Calculated properties

[r²SCAN] hexagonal WNbTiN3 (P-6): density of states within about 0.4 eV of the Fermi level = 0.069 states/eV per atom
[GGA-PBEsol] cubic MnW2Ti (F-43m), Mo on the Mn site (Mo_{Mn}), 1 in 8: density of states within about 0.4 eV of the Fermi level = 0.668 states/eV per atom
[HSE] Sc8RuCu2 (P-1), neutral Sc interstitial, 33-atom cell: density of states within about 0.4 eV of the Fermi level = 0.476 states/eV per atom
[LDA] orthorhombic Y3GeC (Cmcm), (100) slab, 5.5 Å film: density of states within about 0.4 eV of the Fermi level = 0.825 states/eV per atom
[GGA-PBEsol] hexagonal In3Ti5 (P6_3/mcm), Ga on the In site (Ga_{In}), 1 in 12: density of states within about 0.4 eV of the Fermi level = 1.183 states/eV per atom
[GGA-PBEsol] Pt8In2P (Cmmm): density of states within about 0.4 eV of the Fermi level = 0.456 states/eV per atom
[vdW-DF3-opt1] cubic Mo15Ta (Pm-3m): density of states within about 0.4 eV of the Fermi level = 0.620 states/eV per atom
[r2SCAN+SOC] orthorhombic Ir3Mo2B5 (Imm2), neutral interstitial C atom (C_{i}), 50-atom cell: density of states within about 0.4 eV of the Fermi level = 0.380 states/eV per atom